orthorhombic ordered Hf1.5Ti0.5Cu3 [Amm2, no. 38] by DFT-PBEsol => formation energy per atom -0.11 eV/atom
tetragonal ZnGaAlS4 [I-4, no. 82], biaxial ε_∥ = -1.2%, (001) plane by MACE-MPA-0 (machine-learned potential) => E_strained − E_unstrained 1.241 meV/atom, half-trace of the in-plane stress tensor (compression negative) -0.774 GPa
orthorhombic CuInTe2 [Pmn21, no. 31], biaxial ε_∥ = -1.5%, (001) plane by DFT-PBEsol => E_strained − E_unstrained 2.354 meV/atom, half-trace of the in-plane stress tensor (compression negative) -0.867 GPa
KIn3I4 [Cmmm] by hybrid DFT (HSE06) => theoretical band gap 2.09 eV
zinc-blende MgSe, biaxial ε_∥ = -3%, (001) plane by hybrid DFT (HSE06) => ρ_calc 3.341 g/cm³, average nearest-neighbor distance ⟨d_NN⟩ 2.557 Å, smallest first-neighbour distance of selenium 2.557 Å, distance from Se to its farthest first-shell neighbor 2.557 Å, (001) out-of-plane strain 3.889 %; vs measured: unstrained MgSe (rock salt, Fm-3m): density = 4.2 g/cm³
tetragonal V2Ag5 [I4/mmm, no. 139], cell parameters taken from Ti2Ag5 by DFT-PBEsol => optical reflectance for 589 nm light 65.24 %, refractive index at a wavelength of 589 nm 2.201, k at 589 nm 3.883, refractive index at a wavelength of 193 nm 0.871, k at 193 nm 1.665
BeSnPAs [I212121] by hybrid DFT (HSE06) => theoretical band gap 1.27 eV
rhombohedral PtNi3S6 [R-3, no. 148], R-3 site ordering, fraction of unlike pairs = 12% by r2SCAN+rVV10 => cell volume per atom 15.4 Å3/atom